Simulation summary

diamond cubic Si, Ta interstitial (Ta_{i}), charge +1, spin 1, about C3v symmetry, nucleus: Si with 4 Si at 2.34 to 2.46 Å and 1 Ta at 2.81 Å, 2.81 Å from the atom with the most spin, mean of 3 alike by DD-PBE0 on HSE06 geometries (remark: the ground state is unsure; sensitive to the k-mesh) -> Voronoi atomic spin population ρ 0.059 electrons
monoclinic HfO2, W interstitial (W_{i}), charge -3, spin 1/2, about C1 symmetry, nucleus: Hf with 7 O at 2.10 to 2.27 Å and 1 W at 2.57 Å, 2.57 Å from the atom with the most spin by DFT-HSE06 (remark: this charge is never the stable one) -> Voronoi atomic spin population ρ 0.170 electrons, atomic s spin population ρs (PAW sphere) 0.002 electrons, l = 1 component of the spin population in the atom's PAW sphere 0.004 electrons, Nd↑ − Nd↓ in the atom's PAW sphere 0.116 electrons
4H-SiC, C–N defect pair (C_{i}–N_{i}), 4H polytype, charge 0, spin 1/2, about C1 symmetry, nucleus: Si with 4 C at 1.84 to 1.89 Å, 2.75 Å from the atom with the most spin by r²SCAN on HSE06 geometries (remark: this charge is never the stable one) -> Voronoi atomic spin population ρ 0.039 electrons